DFT results

Calculations on grain boundary diffusion of Ni along the Σ3(112)[1-10] symmetric tilt boundary of fcc Al with RPBE (remark: the same calculation in r2SCAN missed its lab check) yield an energy of the substitutional Ni above the most stable state of Ni there of 0.20 eV, an energy of the pair of substitutional Ni and a vacancy on Al sites above the most stable state of Ni there of 0.47 eV and an energy of the Ni interstitial or interstitialcy above the most stable state of Ni there of 0.00 eV.